{"formula": "orthorhombic Zr₃O", "sg": "Cmmm, #65", "case": "(021) surface plane", "xc": "r2SCAN", "surface formation energy [J m-2]": 1.90}
{"formula": "cubic Th₂C", "sg": "Fd-3m, #227", "xc": "r2SCAN", "average volume per atom [Å³ per atom]": 25.1}
{"formula": "orthorhombic Ca₃VO₆", "sg": "Cmc2₁, #36", "xc": "HSE06", "calculated E_g^dir [eV]": 2.48}
{"formula": "hexagonal Nb₂PdAl₃", "sg": "P6₃/mmc, #194", "xc": "PBEsol", "intrinsic (phonon-limited) resistivity along the easy transport direction at room temperature [μΩ-cm]": 8.00, "resistivity anisotropy ρ_max/ρ_min": 4.35, "ρ_ph(77 K) from Ziman's resistivity formula [μΩ-cm]": 1.99, "phonon-limited TCR at room temperature [% per K]": 0.384, "Drude relaxation time at room temperature [fs]": 35.2, "plasma frequency (PBEsol) [eV]": 2.91}
{"formula": "La3GaO6", "sg": "Cmc21", "xc": "HSE06", "net spin moment [μ_B/atom]": 0.00}
{"formula": "tetragonal ZnMn₂O₄", "sg": "I4₁/amd, #141", "xc": "HSE06, on the structure from r²SCAN+U", "high-frequency dielectric constant": 4.52}
{"formula": "orthorhombic TlVO₃", "sg": "Pbcm, #57", "xc": "HSE06, of the electrons alone, at long wavelengths", "birefringence δ": 0.032, "refractive index n": 1.945}
{"formula": "fluorite-type PtGa2", "sg": "Fm-3m", "xc": "r2SCAN", "calculated density [g/cm^3]": 10.63, "energy relative to competing phases [meV/atom]": -44, "cohesive energy [eV/atom]": 4.42, "D(E_F) [per eV per atom]": 0.36}
{"formula": "alpha-MnMoO₄", "xc": "r²SCAN+U+rVV10", "calculated bandgap [eV]": 2.55}
{"formula": "orthorhombic Ca₄Bi₆O₁₃", "sg": "Amm2, #38", "xc": "r²SCAN+rVV10", "average volume per atom [Å³ per atom]": 16.0}
{"formula": "tetragonal La₄Zn₂O", "sg": "I4/mmm, #139", "xc": "r2SCAN", "heat of formation [eV/atom]": -1.04}
{"formula": "monoclinic KCaSiO₃(OH)", "sg": "P2₁, #4", "xc": "r²SCANh", "high-frequency dielectric constant": 2.61, "lowest Γ-point optical vibrational wavenumber [1/cm]": 93, "maximum zone-center phonon frequency with LO-TO splitting [1/cm]": 2863}
{"formula": "InSCl", "sg": "P21/c", "xc": "r²SCAN+rVV10", "calculated density [g/cm^3]": 4.12, "energy relative to competing phases [meV/atom]": -5, "cohesive energy [eV/atom]": 3.43}
{"formula": "LaSbS3", "sg": "Pnma", "xc": "DD-RSH-CAM with spin-orbit coupling", "calculated difference between the lowest direct and fundamental band gaps (E_dir − E_g) in DD-RSH-CAM [eV]": 0.00}
{"formula": "BeCdGe2P4", "sg": "I-4", "case": "temperature: 300, mass of: Be, mass: 112.4", "xc": "Boltzmann equation in the hybrid HSE06, with Be's mass set to 112.4", "direction-averaged lattice thermal conductivity κ_lat at room temperature from the HSE06 phonon BTE with one element's atomic mass altered [W/mK]": 20.88, "maximum directional κ_lat at room temperature from the phonon BTE with HSE06 force constants and an artificial mass for one element [W/mK]": 21.37, "lattice thermal conductivity along the least conductive direction at room temperature (BTE, HSE06, atomic mass of one element changed) [W/mK]": 19.90, "κ_L,max/κ_L,min at room temperature (HSE06 phonon BTE, mass of one element altered)": 1.07, "average κ_L without isotope scattering at room temperature (HSE06 BTE, one element's mass modified) [W/mK]": 21.87, "average phonon linewidth-to-frequency ratio at room temperature from the HSE06 Boltzmann transport equation with the mass of one element altered [%]": 0.46}
{"formula": "Ga2SiTe", "sg": "I-42d", "case": "temperature: 300, carriers: electrons, doping: 19", "xc": "r2SCAN", "ratio of the maximum n-type power factor along the best axis to the worst-axis power factor at the same carrier concentration (AMSET, 300 K)": 1.2, "zT_max (n-type, 300 K, assumed κ_lat)": 0.95, "electron deformation potential [eV]": 2.4, "electronic contribution to the dielectric constant as entered in AMSET": 12.2}